r²SCAN predicts that cubic BeMoO4 [F-43m] has a calculated energy gap of 4.43 eV.
r2SCAN+U gives LiNiO2 [I41/amd] a magnetization M of 0.25 Bohr magnetons per atom.